When the gas-phase ion-pair formation e⁻ + Mg(OH)(OiPr) → Mg(OH)⁻ + OiPr⁺ (rearranged) + e⁻ is calculated with B2GP-PLYP-D3(BJ)//ωB97X-D3(BJ) (remark: not checked against measurements), the thermodynamic energy threshold E$_{thr}$ at 0 K is 8.67 eV.

When Al–Ce co-doped polar o-phase ZrO$_2$ (Pca2_1) with Al on 6.25% and Ce on 3.12% of cation sites, compensated by vacancies on 1.56% of O sites (stress-free, one quasi-random Zr29Al2CeO63 cell) is calculated with r2SCAN+rVV10, the average Born effective charge of Al is 3.47 e, the average Born effective charge of Zr is 5.34 e, the average Born effective charge of Ce is 5.41 e and the average Born effective charge of O is -2.65 e.

We ran r2SCAN with half a core hole on an O atom (neighbours Zn at 2.00 Å (which has 4 O), In at 2.03 Å (6 O), In at 2.09 Å (5 O); 3.78 Å from the defect) at an O vacancy (charge 0; the missing O was bonded to 3 In; nearest metals In at 1.9 Å, In at 2.1 Å, In at 2.4 Å, Ga at 3.3 Å and Ga at 3.6 Å) in low-density amorphous structure of InGaZnO$_4$ at 4.75 grams per cubic centimetre (1 eV broadening, energy scale calibrated to ZnO's measured peak) (remark: not checked against measurements; a learned potential made the glass) and found that its O K-edge XANES peak height (absolute cross section, peak 1 of 3) is 0.82 Mb, its absolute height of the 2nd of 3 peaks in the oxygen K-edge absorption spectrum is 1.14 Mb and its O K-edge XAS peak height (absolute cross section, 3rd of 3 peaks) is 0.42 Mb.

We ran r2SCAN+rVV10 on an N atom (bonded to 2 C and Si, and to Hf of the surface) of intact adsorbed SiMe3(NMe2) on amorphous HfO$_2$ with 6.7 F atoms/nm² (coverage 0.84 per nm²) (remark: one small patch, and a learned potential made the glass; the surface is metastable, as it has a lower form) and found that its minimum N–C bond length is 1.48 Å, its maximum N–C bond length is 1.49 Å, its N-Si bond distance is 1.82 Å, its N(adsorbate)-Hf(surface) bond distance is 2.53 Å and its vertical offset Δz from the highest non-H atom of the pre-adsorption surface is -1.1 Å.

When adsorbed SiI$_4$ on the Si termination of C49-TiSi$_2$(021) (indexed with a < c < b) is calculated with detailed balance with unit sticking on rev-vdW-DF2 (remark: this method missed its lab check on binding energies; some starts fell apart, so it may be short-lived), the log₁₀ of the desorption rate coefficient in s⁻¹ at 200 °C is 10.9, the log₁₀ of the desorption rate coefficient in s⁻¹ at 300 °C is 11.9 and the log₁₀ of the desorption rate coefficient in s⁻¹ at 400 °C is 12.5.

We ran spin-polarized r2SCAN+rVV10 on geometries relaxed without spin on a (001)-oriented ferroelectric BaTiO$_3$ film (P4mm) sandwiched between short-circuited VN(001) electrodes (17 cation planes thick, ending in BaO, rock-salt VN strained to fit the film, abrupt single-domain model) (remark: the same calculation in HSE06 missed its lab check; carriers spilled into the film in r2SCAN+rVV10, so barriers and fields reflect a pinned band edge, not the interface) and found that its electron barrier Φ$_e$ at the interface with negative bound polarization charge is -0.40 eV, its n-type Schottky barrier with polarisation pointing towards the interface is 0.04 eV, its hole barrier Φ$_h$ at the interface with negative bound polarization charge is 2.64 eV and its p-type Schottky barrier with polarisation pointing towards the interface is 2.19 eV.

We ran transition-state theory on rev-vdW-DF2//r2SCAN+rVV10 on the reaction SiH2Cl2(g) → SiH2Cl* + Cl* (dissociative adsorption; SiH2Cl goes to the Si atom and Cl to the Ga atom) at the two atoms of one dimer (bare Si and bare Ga) on otherwise H-saturated Si(001)(2×1) (2.36 nm² cell) (remark: r2SCAN+rVV10 missed its lab check on barriers) and found that its log10 of the number of barrier crossings per second per free site from the gas at 1 Torr, 400 °C is 1.3, its log10 of the number of barrier crossings per second per free site from the gas at 1 Torr, 600 °C is 1.5, its log10 of the number of barrier crossings per second per free site from the gas at 1 Torr, 800 °C is 1.6, its log10 of the number of barrier crossings per second per free site from the gas at 1 Torr, 1000 °C is 1.7, its log10 k$_{ads}$→TS (k in s⁻¹) at 400 °C is 9.5 and its log10 k$_{ads}$→TS (k in s⁻¹) at 600 °C is 10.1.

When c-[CCCCHCHCH]* → CCHCHCHCC* on Rh(211) is calculated with RPBE//rev-vdW-DF2 (remark: the barrier may be too low, as DFT didn't follow the whole path), the barrier height from the adsorbed reactant to the transition state is 0.76 eV.

When the reaction Ga(CH3)3(g) → Ga(CH3)2* + CH3* (dissociative adsorption) at neighbouring atoms of two dimers in one row (bare Ge and bare Ge) on otherwise H-saturated Si(001)(2×1) (2.36 nm² cell) is calculated with r2SCAN+rVV10 (remark: not checked against measurements), the reaction energy with the separated reactants as the zero of energy, to the product is -2.47 eV.

We ran ωB97M(2)//PBE0-D3(BJ) on the gas-phase reaction ZnH(NiPr2) → ZnH2 + iPrN=CMe2 (remark: not checked against measurements) and found that its single-step barrier height in enthalpy at 298 K is 162.4 kJ/mol.

We ran scalar-relativistic r2SCAN on a two-atom system of uncharged Ar and W in free space (lowest electronic state found) and found that its HOMO energy at 0.3 Å is -4.65 eV, its HOMO energy at 0.35 Å is -4.50 eV, its HOMO energy at 0.4 Å is -5.30 eV, its HOMO energy at 0.45 Å is -5.19 eV, its HOMO energy at 0.5 Å is -5.28 eV and its HOMO energy at 0.6 Å is -4.91 eV.

When an O atom (bonded to H and C, and to Al of the surface) of intact adsorbed MeOH on bare NiAl(110) (coverage 1.08 per nm²) is calculated with RPBE ΔSCF on r2SCAN+rVV10 geometries (remark: not checked against measurements), the core-level O 1s binding-energy shift (relative to O bonded to H and C in gaseous MeOH, after adding the adsorbate-free surface's work function) is -0.63 eV.